compound; case; method; remark; result
a 4-atom Zn cluster on Si(111), with one CH3 on each top Si atom; lowest form found, unreacted with the surface; rev-vdW-DF2; the same calculation in r2SCAN+rVV10 missed its lab check; "binding energy per atom against isolated adatoms (positive if bound) 0.15 eV; energy per atom relative to the bulk metal 0.86 eV; binding energy per atom against free atoms (positive if bound) 0.24 eV; energy to split into adsorbed clusters of 2 and 2 atoms 0.51 eV"
a 5-atom W cluster on α-cristobalite SiO2(101) with 4.9 Si-H per nm²; lowest form found, unreacted with the surface; r2SCAN+rVV10; "this method missed its lab check; rests on an intact structure that is metastable against reacting with the surface"; "binding energy per atom against isolated adatoms (positive if bound) 3.76 eV; energy to detach one atom as an isolated adatom 5.90 eV; energy per atom relative to the bulk metal 4.17 eV; binding energy per atom against free atoms (positive if bound) 4.18 eV; energy to split into adsorbed clusters of 3 and 2 atoms 7.15 eV"
cluster of 3 Re atoms on a MoS₂ monolayer; most stable cluster geometry obtained, surface reaction not included; DFT (PBEsol); "the same calculation in r2SCAN+rVV10 missed its lab check; the intact adatom is only metastable; rests on an intact structure that is metastable against reacting with the surface"; binding energy per atom against isolated adatoms (positive if bound) 2.29 eV